Computed values

Task: estimate the dielectric-dependent range-separated hybrid r2SCAN result for the Mo_Te–V_Te complex with the vacancy across the layer in free-standing monolayer 2H-MoTe₂.
Answer: stable charge state at midgap Fermi level 0.00 e, maximum stable defect charge q_max 1 e and minimum stable charge state -2 e

Task: estimate the HSE06 hybrid DFT result for vacancy–substitutional complex V_S–Fe_Mo in a freestanding 2H-MoS₂ sheet (remark: a charge is only barely stable).
Answer: stable charge state at midgap Fermi level 0.00 e, maximum stable defect charge q_max 1 e and minimum stable charge state -2 e

Q: What does dielectric-dependent range-separated hybrid r2SCAN give for an adatom of H on free-standing puckered monolayer SnS?
A: The stable charge state at midgap Fermi level is 1 e, the maximum stable defect charge q_max is 1 e and the minimum stable charge state is -1 e.

Q: What does r2SCAN+rVV10 give for vanadium on Hf's site in free-standing monolayer 1T-HfSe2?
A: The stable charge state at midgap Fermi level is -1 e.

Task: estimate the rev-vdW-DF2 result for adsorbed S atom (S_ad) on free-standing monolayer 1T-HfS₂.
Answer: stable charge state at midgap Fermi level 0.00 e

Q: What does rev-vdW-DF2 give for tungsten adatom on a free-standing trigonal-prismatic (2H) MoSe₂ monolayer?
A: The stable charge state at midgap Fermi level is 0.00 e.

Q: What does r2SCAN+rVV10 give for O-for-S substitution in a suspended 2H Janus MoSSe monolayer?
A: The stable charge state at midgap Fermi level is 0.00 e.

Q: What does HSE06 hybrid DFT give for N_O point defect in suspended monolayer SnO?
A: The stable charge state at midgap Fermi level is -1 e, the maximum stable defect charge q_max is 1 e and the minimum stable charge state is -1 e.

Q: What does dielectric-dependent range-separated hybrid r2SCAN give for O replacing B next to a vacant N site in a free-standing h-BN monolayer?
A: The stable charge state at midgap Fermi level is 0.00 e, the maximum stable defect charge q_max is 1 e and the minimum stable charge state is -1 e.

Q: What does dielectric-dependent range-separated hybrid r2SCAN give for P-for-Se substitution in a freestanding 1T-phase SnSe₂ monolayer?
A: The stable charge state at midgap Fermi level is 1 e, the maximum stable defect charge q_max is 1 e and the minimum stable charge state is -1 e.

Task: estimate the HSE06 hybrid DFT result for Ni on Se's site in free-standing monolayer 2H-WSe2.
Answer: stable charge state at midgap Fermi level 0.00 e, maximum stable defect charge q_max 1 e and minimum stable charge state -1 e

Q: What does HSE06 hybrid DFT give for free-standing 1T-PtSe₂ monolayer with an Ti interstitial inside the layer?
A: The stable charge state at midgap Fermi level is 0.00 e, the maximum stable defect charge q_max is 1 e and the minimum stable charge state is -1 e.

Q: What does dielectric-dependent range-separated hybrid r2SCAN give for a vacancy–adatom pair (V_W with an adjacent H adatom) in isolated single-layer 2H-WS₂?
A: The stable charge state at midgap Fermi level is 0.00 e, the maximum stable defect charge q_max is 1 e and the minimum stable charge state is -2 e.

Task: estimate the dielectric-dependent range-separated hybrid r2SCAN result for Se on Ga's site in free-standing monolayer GaSe.
Answer: stable charge state at midgap Fermi level -1 e, maximum stable defect charge q_max 1 e and minimum stable charge state -2 e

Task: estimate the dielectric-dependent range-separated hybrid r2SCAN result for an adatom of N on free-standing monolayer 1T-SnS2 (remark: a further charge may be stable).
Answer: stable charge state at midgap Fermi level 0.00 e, maximum stable defect charge q_max 2 e and minimum stable charge state -1 e

Q: What does rev-vdW-DF2 give for In_i (within the layer) in free-standing single-layer InSe?
A: The stable charge state at midgap Fermi level is 1 e.

Task: estimate the dielectric-dependent range-separated hybrid r2SCAN result for O-for-Se substitution in a freestanding 1T-phase ZrSe₂ monolayer.
Answer: stable charge state at midgap Fermi level 0.00 e and lone stable charge state 0.00 e

Task: estimate the r2SCAN+rVV10 result for Hf_Ti point defect in suspended monolayer TiS₃.
Answer: stable charge state at midgap Fermi level 0.00 e

Q: What does rev-vdW-DF2 give for Sn_Ge in free-standing puckered monolayer GeS?
A: The stable charge state at midgap Fermi level is 0.00 e.

Q: What does rev-vdW-DF2 give for a vacancy of Se beside a vacancy of Se across the layer in free-standing monolayer SnSe (puckered)?
A: The stable charge state at midgap Fermi level is 0.00 e.

Q: What does HSE06 hybrid DFT give for Se_S point defect in suspended monolayer GaS?
A: The stable charge state at midgap Fermi level is 0.00 e and the lone stable charge state is 0.00 e.

Q: What does HSE06 hybrid DFT give for Mo adatom on free-standing phosphorene (remark: a charge is only barely stable)?
A: The stable charge state at midgap Fermi level is 0.00 e, the maximum stable defect charge q_max is 1 e and the minimum stable charge state is -1 e.

Task: estimate the r2SCAN+rVV10 result for monolayer penta-PdSe₂ (free-standing) containing C_Se.
Answer: stable charge state at midgap Fermi level 0.00 e

Task: estimate the r2SCAN+rVV10 result for (CH)_Te in free-standing monolayer GaTe.
Answer: stable charge state at midgap Fermi level -1 e

Q: What does dielectric-dependent range-separated hybrid r2SCAN give for Nb_Zr in free-standing monolayer β-ZrNCl?
A: The stable charge state at midgap Fermi level is 1 e, the maximum stable defect charge q_max is 1 e and the minimum stable charge state is 0.00 e.

Task: estimate the rev-vdW-DF2 result for Se-for-S substitution in a freestanding 1T-phase PtS₂ monolayer.
Answer: stable charge state at midgap Fermi level 0.00 e